Calculated properties

Calculations on Nb on Zr's site next to Si on Zr's site in monoclinic ZrO2 (P21/c) (charge -1, spin 1, about C1 symmetry) with HSE06 yield a net unpaired spin on all niobium atoms combined of 1.50 electrons, a net unpaired spin on all oxygen atoms combined of 0.39 electrons, a net unpaired spin on all silicon atoms combined of 0.01 electrons and a net unpaired spin on all zirconium atoms combined of 0.11 electrons.